First-principles data

Q: What does r²SCAN give for RbAu(IO3)4 (space group C2)?
A: The self-trapped hole (STH) binding energy is 0.72 eV and the self-trapped hole (STH) level above Ev is 2.09 eV.

Task: estimate the r2SCAN+rVV10 result for Sc2PoO2 (space group I4/mmm).
Answer: formation energy -2.95 eV per atom

Task: estimate the r²SCAN result for Cu2Zn2S3 (space group Cm).
Answer: magnetization M 0.00 Bohr magnetons per atom

Q: What does r2SCAN+rVV10 give for TlCuHfSe3 (thallium copper hafnium selenide) (space group Cmcm)?
A: The formation energy is -0.99 eV per atom.

Q: What does r2SCAN+rVV10 give for RbAcRh4As4 (space group P4/mmm)?
A: The calculated bandgap is 0.00 eV.

Q: What does r²SCAN give for Rh6AgGe4 (rhodium silver germanide) (space group P-6m2)?
A: The atomic volume is 15.0 Å³ per atom.

Task: estimate the GGA-PBE result for a (001)-oriented surface of Ni-Ir-Pt-Be compound Ni2Ir3Pt2Be2 (space group I4/mmm).
Answer: vacuum work function 5.49 eV

Q: What does r2SCAN+rVV10 give for a (001)-oriented surface of KPdGe (potassium palladium germanide) (space group C2/m)?
A: The vacuum work function is 1.74 eV.

Q: What does r²SCAN give for the H interstitial in ZrIr2Si2 (zirconium iridium silicide) (space group I4/mmm)?
A: The E_bind (single H interstitial) is -0.88 eV, the excess volume of the cell with one added H atom over the pristine cell is 2.2 Å3 and the ΔM_tot of the cell on adding one H atom is 0.00 μ_B.

Task: estimate the r²SCAN result for GaHf11N12 (gallium hafnium nitride) (space group P-62m).
Answer: magnetization M 0.00 Bohr magnetons per atom

Q: What does VASP (PBE) give for Ag-on-Ag(100) growth (substrate temperature 330 K, deposition rate 2 ML/s)?
A: The adatom diffusion barrier on a flat terrace is 0.447 eV, the total barrier for downward step crossing is 0.585 eV, the log₁₀ of the island number density in cm⁻² is 12.43, the uncoated seed fraction at a nominal thickness of 1 ML is 30.7 % and the atoms entering the seed layer via the exchange mechanism is 0.0 %.

Task: estimate the r²SCAN result for Np2NiB2N2 (space group P-4m2).
Answer: crystal density 10.57 g cm⁻³, decomposition energy ΔEd (compound minus competing phases) 228 meV atom⁻¹, E_coh 5.93 eV per atom and Fermi-level density of states 0.34 per eV per atom

Q: What does GGA-PBE give for a (0001)-oriented surface of CuZnTe2 (copper zinc telluride) (space group P3m1)?
A: The surface energy σ is 0.01 J/m2.

Task: estimate the VASP (PBEsol) result for Zn-doped GaSb (10^18.5 cm⁻³) grown at 700 °C with an anion share of 0.85 (remark: in holes, at the solubility limit).
Answer: doping limit in cm⁻³ (log10) 20.78

Q: What does r²SCAN give for the H interstitial in Ta4VC5 (tantalum vanadium carbide) (space group I4/m)?
A: The E_bind (single H interstitial) is -1.58 eV, the excess volume of the cell with one added H atom over the pristine cell is 3.4 Å3 and the ΔM_tot of the cell on adding one H atom is 0.15 μ_B.

Q: What does HSE give for ZnO (space group P42/mnm)?
A: The calculated bandgap is 2.51 eV.
In the lab, ZnO (adamantine, P63mc) shows a band gap of 3.3 eV (300 K).

Q: What does r2SCAN+rVV10 give for the Hf-Ta compound HfTa (space group Cmme)?
A: The formation energy is 0.15 eV per atom.

Task: estimate the GGA-PBEsol result for WAs2 (tungsten arsenide) (space group C2/m).
Answer: crystal density 11.07 g cm⁻³ and Fermi-level density of states 0.38 per eV per atom

Task: estimate the DFT code (PBE) result for Zr3Si5 on silicon with a substrate doping of 3 × 10²⁰ cm⁻³.
Answer: Schottky barrier height for electrons -0.0982 eV, work per unit area to separate the interface into two free surfaces 2.32 J/m2, depth of EF in the slab's own bands 0.098 eV and log10 of the p-type contact resistance-area product -8.22 Ω cm²

Task: estimate the r²SCAN result for LaIr2As2 (lanthanum iridium arsenide) (space group P4/nmm).
Answer: crystal density 11.97 g cm⁻³, decomposition energy ΔEd (compound minus competing phases) 3 meV atom⁻¹, E_coh 5.67 eV per atom and Fermi-level density of states 0.47 per eV per atom

Q: What does VASP (PBE+U) give for the Sb point defect in the GaN host?
A: The trap energy measured from the top of the valence band is 0.8243 eV, the energy of the luminescence band is 2.20 eV and the rate coefficient for radiative electron capture is 2.43 10⁻¹³ cm³/s.

Q: What does GGA-PBE give for a (10-10)-oriented surface of Ba-Ag compound BaAg5 (space group P6/mmm)?
A: The surface energy σ is 0.59 J/m2.

Q: What does HSE06+D3 give for CuAlSiSe4 (space group I222)?
A: The formation energy is -0.53 eV per atom.

Q: What does r²SCAN give for KB4CN3 (space group Cmcm)?
A: The average surface energy of the equilibrium crystal shape is 0.87 J/m2, the percentage of total facet area from the dominant form in the equilibrium morphology is 70 %, the equilibrium morphology flatness is 4.7, the crystal elongation from the Wulff construction is 1.02, the sphericity (Wulff construction) is 0.63 and the ΔEf (5 nm particle) is -0.872 eV per atom.